DFT results

the reaction IrCl(CO)3* + H* → Ir(CO)3* + HCl* on Al/Ir-terminated IrAl(110) was studied in harmonic transition-state theory on RPBE//rev-vdW-DF2 (remark: an earlier saddle may be higher), where its 200 °C forward rate constant per site at unit coverages, log10(k/s⁻¹) equals 7.2, its 300 °C forward rate constant per site at unit coverages, log10(k/s⁻¹) equals 8.4, its 400 °C forward rate constant per site at unit coverages, log10(k/s⁻¹) equals 9.2 and its log10 of the backward rate constant in site⁻¹ s⁻¹ at 300 °C and unit coverages equals 9.4.
Within harmonic transition-state theory on rev-vdW-DF2, the reaction (Cp)* → cyclo[CCHCHCHCH]* + H* on N-terminated ε-TaN(10-11) (remark: this method missed its lab check on barriers) is found to have a log10 of the forward rate constant in s⁻¹ at 200 °C of 6.0, a log10 of the forward rate constant in s⁻¹ at 300 °C of 7.3, a log10 of the forward rate constant in s⁻¹ at 400 °C of 8.2 and a log10 of the backward rate constant in site⁻¹ s⁻¹ at 300 °C and unit coverages of 0.5.
the reaction SiH2Cl* → SiH2* + Cl* on Mo(321) was studied in harmonic transition-state theory on optB88-vdW//rev-vdW-DF2 (remark: the same calculation in rev-vdW-DF2 missed its lab check on barriers; further bonds break past the saddle), where its log10 of the forward rate constant in s⁻¹ at 200 °C equals 11.2, its log10 of the forward rate constant in s⁻¹ at 300 °C equals 11.4, its log10 of the forward rate constant in s⁻¹ at 400 °C equals 11.6 and its log10 of the backward rate constant in site⁻¹ s⁻¹ at 300 °C and unit coverages equals 1.5.
the elementary step AlH(CH3)2* → AlH(CH3)* + CH3* on Al-terminated γ-phase TiAl(110) was studied in harmonic transition-state theory on RPBE//rev-vdW-DF2 (remark: only an estimate, as no saddle converged), where its log10 of the forward rate constant in s⁻¹ at 200 °C equals 9.9, its log10 of the forward rate constant in s⁻¹ at 300 °C equals 10.4, its log10 of the forward rate constant in s⁻¹ at 400 °C equals 10.8, its log10 of the backward rate constant in site⁻¹ s⁻¹ at 300 °C and unit coverages equals 8.2 and its base-10 logarithm of the reactive sticking coefficient at 300 °C equals -0.6.